compound & symmetry & functional & formation energy [eV per atom] \\
\hline
Nb2Mg3O8 & I41/a, tetragonal & DFT (r2SCAN) & -2.94 \\